Computed values

La2RuPd in P4/mmm
functional: PET-OMat-S (machine-learned potential)
lowest zone-center optical phonon frequency (negative if imaginary): 48.39 cm⁻¹

Zn<sub>2</sub>Cd<sub>2</sub>STe<sub>3</sub> in C2, No. 5
functional: DFT-r2SCAN
lowest zone-center optical phonon frequency (negative if imaginary): 46.67 cm⁻¹

Li<sub>3</sub>GdAs<sub>2</sub> in P-3m1, No. 164
functional: DFT-HSE06
lowest zone-center optical phonon frequency (negative if imaginary): 109.3 cm⁻¹

3R-TaS<sub>2</sub>, (0001) plane strained biaxially by +1%
functional: rev-vdW-DF2
lowest zone-center optical phonon frequency (negative if imaginary): 221.7 cm⁻¹

Pt5SiAs in P4/mmm, on the lattice of Ni5SiAs
functional: MACE-MPA-0 (machine-learned potential)
lowest zone-center optical phonon frequency (negative if imaginary): 103.7 cm⁻¹

MoWO<sub>5</sub> in I4mm, No. 107
functional: DFT-PBEsol
lowest zone-center optical phonon frequency (negative if imaginary): 53.74 cm⁻¹

Fr2AgGaF6 in Fm-3m, no. 225, biaxially strained by +1.5% in the (111) plane, cell otherwise fixed
functional: DFT-r2SCAN
lowest zone-center optical phonon frequency (negative if imaginary): 58.08 cm⁻¹

SrMgS<sub>2</sub>O<sub>8</sub> in R-3, No. 148
functional: DFT-r2SCAN
lowest zone-center optical phonon frequency (negative if imaginary): 102.6 cm⁻¹
average ε<sub>∞</sub>: 2.630
static refractive index n(0) averaged over directions: 1.622
extraordinary minus ordinary refractive index: -0.024

SnCdSe2 in P63mc
functional: r2SCAN+rVV10
lowest zone-center optical phonon frequency (negative if imaginary): 17.42 cm⁻¹

In<sub>2</sub>O<sub>3</sub> in C2/m, No. 12, uniaxially strained by +3% along [100], zero transverse strain
functional: DFT-r2SCAN
lowest zone-center optical phonon frequency (negative if imaginary): 41.77 cm⁻¹

ordered Si<sub>0.5</sub>Ge<sub>0.5</sub> in P6<sub>3</sub>mc, No. 186, (10-10) plane strained biaxially by -0.5%
functional: Tersoff (force field)
lowest zone-center optical phonon frequency (negative if imaginary): 86.24 cm⁻¹

TiP<sub>2</sub>O<sub>6</sub>F<sub>2</sub> in P-3m1, No. 164, biaxially strained by +1.5% in the (0001) plane, cell otherwise fixed
functional: HSE06+D3
lowest zone-center optical phonon frequency (negative if imaginary): 59.07 cm⁻¹